Computed values

Q: What does r2SCAN+rVV10 give for a surface O atom (bonded to 2 Hf, and to Zr of the adsorbate; level with the adsorbate-free surface's top heavy atom) beside the adsorbed product of the step Zr(NMe2)4 → Zr(NMe2)3* + NMe2* on clean monoclinic HfO2(-111) surface (θ = 0.76 nm⁻²) (remark: the product may have lower forms)?
A: The smallest bonded O–Hf distance is 2.08 Å, the maximum bond distance r_max(O–Hf) is 2.21 Å and the O–Zr(ads) bond length is 1.98 Å.